{"formula": "gallium phosphide (GaP)", "case": "under biaxial strain of -0.5% in the (001) plane", "xc": "PBEsol on HSE06 bands with spin–orbit coupling", "electron mobility at 300 K (mean over directions) [cm²/(V s)]": 335.6, "electron mobility at 300 K (in the strained plane, on average) [cm²/(V s)]": 273.8, "electron mobility at 300 K (normal to the strained plane) [cm²/(V s)]": 459.2, "hole mobility at 300 K (mean over directions) [cm²/(V s)]": 272.8, "hole mobility at 300 K (in the strained plane, on average) [cm²/(V s)]": 282.8, "hole mobility at 300 K (normal to the strained plane) [cm²/(V s)]": 252.7, "lab value": "unstrained GaP (F-43m): electron mobility = 150 cm²/(V s) (298 K); unstrained GaP (zincblende, F-43m): hole mobility = 150 cm²/(V s) (300 K)"}